Computed values

When the reaction O-H* + HfI4 → O-HfI3* + HI on amorphous SiO2 film surface with an areal OH density of 4.1/nm² (in-plane cell area 1.45 nm², pressure of the gas 10 Pa) is calculated with transition-state theory on HSE06-D3(BJ)//r2SCAN+rVV10 (remark: r2SCAN+rVV10 missed its lab check on sticking probabilities; one patch of a glass that a learned potential made; the adsorbed and transition states count from slightly different forms of the surface; the slab has a lower form), the common logarithm of the net per-site reaction rate in s⁻¹ at 150 °C, competition from other reactions ignored is 4.0, the common logarithm of the net per-site reaction rate in s⁻¹ at 250 °C, competition from other reactions ignored is 3.9, the common logarithm of the net per-site reaction rate in s⁻¹ at 350 °C, competition from other reactions ignored is 3.9 and the common logarithm of the net per-site reaction rate in s⁻¹ at 450 °C, competition from other reactions ignored is 3.9.
When the reaction HfCp2Me2 → Hf(C5H5)2Me* + Me* (HfCp2Me2 = bis(cyclopentadienyl)dimethylhafnium) at a full inhibitor layer of butylphosphonic acid (bound by BuPO3H2 → PC4H10O3* + ½ H2; 5.4 per nm²) on pristine W(110) (in-plane cell area 1.48 nm², pressure of the gas 10 Pa) is calculated with transition-state theory on optB88-vdW//r2SCAN+rVV10 (remark: not checked against measurements; a surface atom is drawn up, over an unknown barrier; from a constrained structure, not a true saddle; its electronic state is in doubt; the final products' energy is unknown; the inhibitors move aside, over an unknown barrier; with estimated vibrations), the common logarithm of the net per-site reaction rate in s⁻¹ at 150 °C, competition from other reactions ignored is -132.6, the common logarithm of the net per-site reaction rate in s⁻¹ at 250 °C, competition from other reactions ignored is -108.0 and the common logarithm of the net per-site reaction rate in s⁻¹ at 350 °C, competition from other reactions ignored is -91.3.